Simulation summary

SiO2 (Ibam) (-1.2% biaxial strain in the (010) plane) was studied in DFT (PBEsol), where its calculated bandgap equals 5.61 eV. In the lab, unstrained SiO2 (phase not stated) shows a band gap of 9.1 eV (298 K).

Within r2SCAN+D3(BJ)-ATM, Sr<sub>3</sub>Y<sub>2</sub>O<sub>6</sub> (I4/mmm, #139) (remark: doubtful: it includes the strain energy of another functional's geometry) is found to have a formation enthalpy of -3.27 eV per atom.

PdAgZn<sub>2</sub> (Fm-3m, #225) was studied in WC, where its volume equals 14.5 A^3/atom.

Si<sub>2</sub>CSn (Fmm2, #42) ((001) in-plane biaxial strain of +2.4%) was studied in optB88-vdW, where its ΔE vs. the undeformed cell equals 12.44 meV atom⁻¹ and its mean biaxial stress (tension positive) equals 4.108 GPa.

Within DFT (PBEsol), Mg<sub>3</sub>ZrAu<sub>4</sub> (Im-3m, #229) (with the lattice vectors of Mg<sub>3</sub>ZrIr<sub>4</sub>) is found to have a N(E) within ~0.2 eV of E<sub>F</sub> of 0.508 states/eV per atom.

Sc<sub>6</sub>AlN<sub>7</sub> (Immm, #71) was studied in rVV10, where its calculated lowest direct band-gap energy E<sub>dir</sub> equals 0.479 eV.

ZrMoGe<sub>4</sub> (Cmmm, #65) was studied in HISS, where its calculated bandgap equals 0.00 eV.

Within r2SCAN meta-GGA, YCuC<sub>2</sub> (Amm2, #38) is found to have a volume of 12.5 A^3/atom.

Within DFT (PBEsol), BaVN<sub>3</sub> (Cmcm, #63) (under 8 GPa) is found to have a volume of 14.1 A^3/atom.

Within DFT (PBEsol), KTlPb2Cl6 (R3) (+2% biaxial strain in the (10-10) plane) is found to have a lowest Γ-point phonon frequency excluding acoustic modes (imaginary reported as negative) of 38.63 cm^-1, a one-third of the trace of the high-frequency dielectric tensor of 3.872 and a directionally averaged long-wavelength refractive index of 1.968.

ordered Mo<sub>0.25</sub>W<sub>0.75</sub>Te<sub>2</sub> (P-6m2, #187) was studied in rVV10 (remark: without LO-TO splitting), where its highest phonon wavenumber at q = 0 (without LO–TO splitting) equals 258 cm^-1.

Within rVV10, Sc<sub>2</sub>Zr<sub>2</sub>BiSb (I4mm, #107) (with the lattice vectors of Sc<sub>2</sub>Ti<sub>2</sub>BiSb) is found to have a N(E) within ~0.2 eV of E<sub>F</sub> of 0.881 states/eV per atom.

Within PET-OMat-S (machine-learned potential), ScPtLi<sub>2</sub> (P4/mmm, #123) (under 10 GPa) is found to have a volume of 14.8 A^3/atom.

Within PET-OMAD-S (machine-learned potential), monoclinic MoWTi2Si2Ge6 (#5) is found to have an arithmetic mean of the Voigt and Reuss shear moduli of 100.2 GPa, a VRH-averaged elastic modulus E of 246.5 GPa, a Γ-point frequency of the computational cell's topmost phonon branch of 352.3 cm^-1, a ΔE<sub>mix</sub> vs. C2 WTiSiGe<sub>3</sub> and C2 MoTiSiGe<sub>3</sub> of -0.454 meV atom⁻¹, a ν<sub>H</sub> of 0.230 and a polycrystalline longitudinal elastic wave velocity v<sub>l</sub> of 5.921 km s⁻¹.

Within vdW-DF2, Cu<sub>2</sub>TeI<sub>3</sub>Br<sub>3</sub> (P1, #1) is found to have an effective mass of electrons of 0.46 m0.

Within HSEsol, TbRu2B2 (#139) (-1% uniaxial strain along [110]) is found to have a volume of 14.4 A^3/atom.

Lu4O4HF3 (Pm) was studied in DFT (PBEsol), where its one-third of the trace of the high-frequency dielectric tensor equals 3.841 and its directionally averaged long-wavelength refractive index equals 1.960.

Mg3CdHg2Se2Te4 (P1) was studied in DFT-LDA (remark: doubtful: it includes the strain energy of another functional's geometry), where its formation enthalpy equals -0.60 eV per atom.

SrMgZnN<sub>2</sub> (I4mm, #107) was studied in HSE06 hybrid DFT, where its calculated bandgap equals 0.90 eV.

Within r2SCAN meta-GGA, Li4CaSb2 (R-3m) is found to have a hole effective mass (harmonic mean over directions) of 0.297 m0.

Within PET-OMAD-S (machine-learned potential), MgScIrRh (F-43m) (remark: without LO-TO splitting) is found to have a highest phonon wavenumber at q = 0 (without LO–TO splitting) of 311 cm^-1.

Within DFT-LDA, ScIr<sub>2</sub>In (Fm-3m, #225) is found to have a Debye temperature Θ<sub>D</sub> from the average sound velocity of 298.8 K.

MgBe2SeS2 (Cc) (-1.2% uniaxial strain along [001]) was studied in PBEsol+D3(BJ), where its calculated lowest direct band-gap energy E<sub>dir</sub> equals 3.036 eV.

Within r2SCAN+D3(BJ), H2GaBr5 (P1) is found to have a formation enthalpy of -0.76 eV per atom.